DFT results

formula	symmetry	system	expt.	method	result
Ni3RhAs2	P4mm	(111) surface	-	RPBE	DFT (RPBE) adsorption energy for H* -0.45 eV; energy of adsorption of CH3 (GGA-RPBE) 0.91 eV; E_ads(H) − E_ads(CH3) (RPBE) -1.36 eV
BaSm2PtO5	P4/mbm	-	-	r2SCAN	modulus of elasticity in shear 62 GPa; elastic modulus (E) 163 GPa
Li2O3Pd	No. 12	(10-1) face	-	r2SCAN+rVV10	ionization potential (semilocal DFT) 5.89 eV; electron affinity χ from a semilocal functional 4.01 eV
As2KMo2	No. 139	ISPIN = 1	-	r2SCAN+rVV10	calculated band gap 0.00 eV
Ni3RhGa3Ge	R3	(10-11) surface	-	r2SCAN	r2SCAN E_ads(CH4, molecular) -0.07 eV
ZnAlAsSe	R3m	-	-	DD-RSH-CAM with spin-orbit coupling	calculated band gap 2.78 eV
Fe5S12	No. 12	-	-	r2SCAN+rVV10	ρ_calc 4.59 g/cm³; formation energy with respect to competing phases 73 meV atom⁻¹; cohesive energy 4.05 eV per atom
Ba2Li2P	No. 194	-	-	r2SCAN	ρ_calc 2.83 g/cm³; cohesive energy 2.65 eV per atom; DOS at the Fermi level 0.379 per eV per atom
CuGaSe2, doped with 10^18.5 cm⁻³ Zn, grown at 550 °C with anion share 1 and copper share 1	-	-	-	VASP (PBEsol with hybrid band edges)	common logarithm of the number of holes per cubic centimeter 17.51; acceptor level E_A 0.0408 eV; supersaturation Δμ -0.531 eV
Al2O3: α-Al2O3 with 1 Mg and 2 H added, and 1 Al removed, in charge state +1, structure 8d55ca	-	-	-	our DFT code (PBEsol)	energy relative to the starting structure -1.01 eV
AlAuTi	No. 194	-	-	r2SCAN	max. atomic moment 0.81 μB; magnetization 0.00 T; magnitude of the spin polarisation P at the Fermi energy 0.0 %; FM stabilisation energy against the most favourable competing order -13 meV per magnetic atom
KF	Fm-3m	-	band gap = 10.5 eV	HSE06	calculated minimum direct band gap 8.39 eV